Computed values

crystal & system & theory & q$_B$(reacting W, TS) from Bader charge analysis [e] & q$_B$(reacting Si, TS) from Bader charge analysis [e] & q$_B$(reacting O, TS) from Bader charge analysis [e] \\
\hline
W (110), bare & reaction Si(nBu)(OH)3 → Si(nBu)(OH)2* + OH* (Si(nBu)(OH)3 = butyltrihydroxysilane), simulation cell cross-section 1.13 nm² & r²SCAN+rVV10 & 0.21 & 2.07 & -1.28 \\